## tetragonal Li₄Mg₂HgTl in P4̄m2
r²SCAN results
nearest neighbours (Li–Mg): 2.88 Å
nearest neighbours (Mg–Hg): 2.88 Å
nearest neighbours (Li–Li): 2.89 Å
nearest neighbours (Li–Tl): 2.92 Å

## hexagonal YbGaAl in P6₃/mmc
r²SCAN results
mean interband ε2 from 800 to 2500 nm: 42